Simulation summary

Experiment gives Cu3Ge (P63/mmc) a = 4.169, c = 7.499 Å (D0_18, phase stable above 636 C). hexagonal copper germanide (P63/mmc, no. 194) was studied in r²SCAN, where its mass density equals 8.825 g/cm^3, its average nearest-neighbor distance equals 2.569 Å, its lattice parameter along the a axis equals 5.239 Å, its c-axis lattice parameter equals 4.168 Å and its shortest Cu–X distance (X any atom) equals 2.563 Å.